At the r²SCAN + Landauer transport level, N at the Σ5 symmetric tilt GB in bcc W with boundary plane (310) and tilt axis [001] (interstitial segregant, 1.26 atoms/nm² of boundary) (remark: this method missed its lab check on pure metals' clean boundaries; may not be converged) shows a Δγ_GB (specific resistance change from the clean GB) of 0.1 fΩ m², a RA product of 1.23 fΩ m², a mean electron reflection probability of 51.8 % and a Landauer conductance divided by cross-sectional area of 0.4197 ×10¹⁵ S/m².

According to PBEsol + Landauer transport, Mo_Al at the (211) twin boundary in θ-CuAl₂ (segregant areal density 1.36 nm^-2) (remark: the same calculation in r2SCAN missed its lab check on pure metals' clean boundaries; may include another fault beside the boundary; may not be converged) has a Δγ_GB (specific resistance change from the clean GB) of 0.108 fΩ m², a RA product of 0.975 fΩ m², a mean electron reflection probability of 49.1 % and a Landauer conductance divided by cross-sectional area of 0.5032 ×10¹⁵ S/m².

At the r²SCAN + Landauer transport level, the Σ5 (310) symmetric tilt grain boundary about the [001] axis in L12 Al₃Sc, with Mg substituting for Sc (segregant areal density 0.95 nm^-2) (remark: this method missed its lab check on pure metals' clean boundaries; may not be converged) shows a Δγ_GB (specific resistance change from the clean GB) of -0.040 fΩ m², a RA product of 1.75 fΩ m², a mean electron reflection probability of 50.4 % and a Landauer conductance divided by cross-sectional area of 0.2874 ×10¹⁵ S/m².

At the PBEsol + Landauer transport level, the Σ9 (221)[11̄0] symmetric tilt grain boundary in fluorite CoSi₂ with Al at the Co site (segregant areal density 0.79 nm^-2) (remark: the same calculation in r2SCAN missed its lab check on pure metals' clean boundaries; may not be converged) shows a Δγ_GB (specific resistance change from the clean GB) of -0.16 fΩ m², a RA product of 1.73 fΩ m², a mean electron reflection probability of 58.7 % and a Landauer conductance divided by cross-sectional area of 0.3388 ×10¹⁵ S/m².

At the r²SCAN + Landauer transport level, Sn-for-Si substitution at the (113) twin boundary of C54-TiSi₂ (1.4 solutes/nm², a < b < c setting) (remark: this method missed its lab check on pure metals' clean boundaries; may not be converged) shows a Δγ_GB (specific resistance change from the clean GB) of 0.090 fΩ m², a RA product of 1.76 fΩ m², a mean electron reflection probability of 51.4 % and a Landauer conductance divided by cross-sectional area of 0.2920 ×10¹⁵ S/m².

According to r²SCAN + Landauer transport, substitutional Ta on Ru sites at the Σ3 (111)[11̄0] STGB in CsCl-structured RuAl (segregant areal density 1.62 nm^-2) (remark: this method missed its lab check on pure metals' clean boundaries; may not be converged) has a Δγ_GB (specific resistance change from the clean GB) of 0.16 fΩ m², a RA product of 1.66 fΩ m², a mean electron reflection probability of 69.8 % and a Landauer conductance divided by cross-sectional area of 0.4198 ×10¹⁵ S/m².

According to PBEsol + Landauer transport, Mo at the grain boundary of a Σ3 (112)[11̄0] symmetric tilt bicrystal of fcc Cu (substitutional at Cu site, 1.6 solute atoms/nm²) (remark: the same calculation in r2SCAN missed its lab check on pure metals' clean boundaries; what a magnetic solute adds depends strongly on the functional; the functionals differ on the solute's moment; may not be converged; its magnetic state is unsure) has a Δγ_GB (specific resistance change from the clean GB) of 0.553 fΩ m², a RA product of 0.657 fΩ m², a mean electron reflection probability of 42.5 % and a Landauer conductance divided by cross-sectional area of 0.6473 ×10¹⁵ S/m².

According to LAK + Landauer transport, Ti at the Σ11 (332)[11̄0] symmetric tilt grain boundary in fcc Al (substitutional at Al site, 0.89 solute atoms/nm²) (remark: the same calculation in r2SCAN missed its lab check on pure metals' clean boundaries; may not be converged) has a Δγ_GB (specific resistance change from the clean GB) of 0.090 fΩ m², a RA product of 0.470 fΩ m², a mean electron reflection probability of 39.0 % and a Landauer conductance divided by cross-sectional area of 0.8296 ×10¹⁵ S/m².

At the PBEsol + Landauer transport level, Ag at the Σ11 (113)[11̄0] symmetric tilt grain boundary in fcc Rh (substitutional at Rh site, 1.19 solute atoms/nm²) (remark: the same calculation in r2SCAN missed its lab check on pure metals' clean boundaries; may not be converged) shows a Δγ_GB (specific resistance change from the clean GB) of 0.046 fΩ m², a RA product of 0.247 fΩ m², a mean electron reflection probability of 36.7 % and a Landauer conductance divided by cross-sectional area of 1.486 ×10¹⁵ S/m².

At the r²SCAN + Landauer transport level, Ti at the grain boundary of a Σ3 (112)[11̄0] symmetric tilt bicrystal of fcc Ir (substitutional at Ir site, 2.76 solute atoms/nm²) (remark: this method missed its lab check on pure metals' clean boundaries; the solute hardly binds there; the solute's site lies off the boundary plane; may not be converged) shows a Δγ_GB (specific resistance change from the clean GB) of 0.144 fΩ m², a RA product of 0.719 fΩ m², a mean electron reflection probability of 59.0 % and a Landauer conductance divided by cross-sectional area of 0.8209 ×10¹⁵ S/m².